DFT results

* AgAl3 (P-6m2), (11-20) surface, 13.0 Å film: r2SCAN (remark: doubtful) electronic density of states near the Fermi level (within about 0.2 eV) 0.455 states/eV per atom
* AgCoAl(110) surface (I4mm), d<sub>slab</sub> = 12.2 Å: PBE electronic density of states near the Fermi level (within about 0.2 eV) 0.682 states/eV per atom
* In<sub>2</sub>Bi(11-20) surface (P-6m2), d<sub>slab</sub> = 8.1 Å: PBEsol electronic density of states near the Fermi level (within about 0.2 eV) 0.527 states/eV per atom
* tantalum digermanide, (0001) slab, ~9 Å thick, outermost Ge replaced by Si: LDA electronic density of states near the Fermi level (within about 0.2 eV) 0.559 states/eV per atom
* MoPt, (001) slab, approximately 10 Å in thickness, {10-10}-oriented in the parent hexagonal frame, germanium in place of the outermost platinum: PBE electronic density of states near the Fermi level (within about 0.2 eV) 0.676 states/eV per atom
* α-chromium(111) surface, d<sub>slab</sub> = 7.3 Å: LDA (VWN) electronic density of states near the Fermi level (within about 0.2 eV) 0.977 states/eV per atom
* AuCuIn (Cmcm): PBE+D3(BJ) electronic density of states near the Fermi level (within about 0.2 eV) 0.277 states/eV per atom
* MoGeSi (I4mm), (100) surface, 11.4 Å film: LDA electronic density of states near the Fermi level (within about 0.2 eV) 0.578 states/eV per atom
* fcc silver: rev-vdW-DF2 (remark: doubtful) electronic density of states near the Fermi level (within about 0.2 eV) 0.260 states/eV per atom
* B2 NiMn(110) surface (Pm-3m), d<sub>slab</sub> = 8.1 Å: PBEsol electronic density of states near the Fermi level (within about 0.2 eV) 0.607 states/eV per atom, spin polarisation in the vicinity of the Fermi level -22.22 %, maximum site-projected spin moment 3.668 μB
* hcp Al (P63/mmc): WC electronic density of states near the Fermi level (within about 0.2 eV) 0.409 states/eV per atom, ⟨v<sub>F</sub>⟩ 15.13 10⁵ m/s
* TiFe (Pm-3m), (110) surface, 16.5 Å film: LDA electronic density of states near the Fermi level (within about 0.2 eV) 0.576 states/eV per atom